DFT results

single adatom of Mo on Al(111) with one quarter of its top-layer sites taken by Pd; GGA-PBEsol (remark: the same calculation in r2SCAN+rVV10 missed its lab check on metal adatoms; the adatom is partly embedded, or the surface buckles under it; functionals disagree on its spin; the added element's arrangement is assumed); adsorption energy referenced to the isolated gas-phase atom (negative if bound) -4.589 eV
outdiffusion of oxygen at the RuAl(100) surface with Al termination, 5.6 O/nm² adlayer (4/cell), weakest-bound atom, 2.15–4.3 Å deep → subsurface ≤ 2.15 Å deep, most stable site of each range, rest on the surface; r2SCAN+rVV10 on rescaled rev-vdW-DF2 geometries (remark: not checked against measurements; the saddle leads to a state with another adatom moved; not the effective barrier, as the route passes a lower minimum that would trap the atom); saddle-point energy relative to the initial site, ZPE not included 1.52 eV
wurtzite AlN (P63mc), Zr on Al's site next to interstitial H, charge -1, Cs symmetry, local vibrational mode: the 2nd highest of 3; r²SCAN; harmonic vibrational frequency 1530 1/cm; wavenumber ν̃ in the harmonic approximation for ²H on the defect's H site 1100 1/cm
perovskite cell of 8 BaZrO₃ units with co-substitution of 1 Zr by Nb and 1 O by N, most stable configuration found, fully relaxed, P4 symmetry, pseudocubic a ≤ b ≤ c; r2SCAN+rVV10 (remark: this method missed its lab check); frequency of the soft mode polarized along a 112 1/cm; soft-mode wavenumber along b 112 1/cm; c-axis soft-mode frequency 117 1/cm; fraction of the a-axis ionic permittivity due to the soft mode 0.44; soft-mode dielectric strength normalised to the sum over all polar phonons (E ∥ b) 0.44; soft-mode dielectric strength normalised to the sum over all polar phonons (E ∥ c) 0.46
hydroxylated anatase TiO₂(001) surface (4.7 terminal OH/nm²), Si atom (in C4H13N2Si; bonded to H and 2 N, and to O of the surface) of the adsorbed product of the step O-H* + SiH(NMe2)3 → O-SiH(NMe2)2* + HNMe2, surface coverage 0.78 nm⁻²; PBEsol ΔSCF on r2SCAN+rVV10 geometries (remark: its lab check passed, but had no case like this; the real surface's full reconstruction is left out; the product may have lower forms); Si 2p3/2 BE (vs. E_vac of the adsorbate-free surface, one-point calibration to experiment) 106.71 eV
bare (111) surface of cubic bixbyite Y₂O₃, C atom (in CH3O; bonded to 3 H and O) of reacted MeOH (split into CH3O (on Y) and H (on O)), surface coverage 0.52 nm⁻²; r2SCAN ΔSCF on r2SCAN+rVV10 geometries (remark: not checked against measurements; other products may be lower); C 1s XPS chemical shift from C bound to 3 H and one O in gaseous methanol -1.21 eV; initial-state part of the C 1s shift (relative to C bonded to 3 H and O in gaseous MeOH) 0.44 eV; final-state (screening) part of the C 1s shift (relative to C bonded to 3 H and O in gaseous MeOH) -1.65 eV
(0001) face of beta-Si₃N₄ bearing 6.0 NH₂ and 6.0 NH species per square nanometre, C atom (in a molecule with no bond to the surface; bonded to 4 C) of intact adsorbed dicobalt hexacarbonyl tert-butylacetylene, surface coverage 0.67 nm⁻²; r2SCAN ΔSCF on r2SCAN+rVV10 geometries (remark: its lab check passed, but had no case like this); C 1s BE (vs. E_vac of the adsorbate-free surface, one-point calibration to experiment) 290.28 eV
reaction Ni(tmeda)Cl2* → Ni(CH3N(CH3)CH2CHN(CH3)CH3)Cl2* + H* on Al/Ni-terminated NiAl(110) precovered with 5.5 C2H5 per nm², 1.64 nm² cell, tmeda: tetramethylethylenediamine; rev-vdW-DF2 (remark: this method missed its lab check on clean surfaces' barriers; the layer has a lower arrangement that the search missed; the layer rearranges into a higher form than its reference, and a lower one may exist; the search may have missed a lower arrangement of the layer; the barrier may be too low, as DFT didn't follow the whole path; only an estimate, as no saddle converged); transition-state energy relative to the adsorbed reactant 2.58 eV; transition-state energy relative to the gas-phase reactant 1.60 eV; change in apparent activation energy relative to the clean surface, both measured from the gas phase 1.05 eV